DFT results

Q: What does r²SCAN give for ScMg₂In (P4/mmm, no. 123)?
A: The unscreened plasma frequency is 5.05 eV, the v_F,rms is 6.38 ×10⁵ m/s, the ρ_0 × λ is 13.3 ×10⁻¹⁶ Ω m², the min. plasma freq. is 4.68 eV, the Drude plasma energy (maximum over directions) is 5.22 eV and the ρλ product along the best axis is 12.5 ×10⁻¹⁶ Ω m².

Q: What does r²SCAN give for Ta₃VRu₄ (Pmmm, no. 47)?
A: The partial DOS of Ta 5d states at E_F per eV and Ta atom is 0.51, the partial DOS of V 3d states at E_F per eV and V atom is 0.94 and the partial DOS of Ru 4d states at E_F per eV and Ru atom is 0.58.